DFT results

Task: estimate the r2SCAN result for a C–Cr defect pair (C<sub>Si</sub>–Cr<sub>i</sub>) in diamond cubic silicon (Fd-3m, no. 227) (q = 0, point group Cs) (remark: further local modes may be missing).
Answer: C–Si separation averaged over 3 neighbours of the defect's carbon atom (64-site supercell, single-k-point sampling) 1.945 angstrom and total spin magnetic moment 4 Bohr magnetons